Computed values

| compound | case | method | remark | mean length of the C atom's bonds to the host (in the second atomic layer (a fourfold site)) [Å] |
|---|---|---|---|---|
| clean InP(111)A-(2×2) surface | neutral C atom on P's site, 1.80 nm² surface cell | r2SCAN+rVV10 | a carrier lies partly on the slab's underside; its electronic state is in doubt | 2.22 |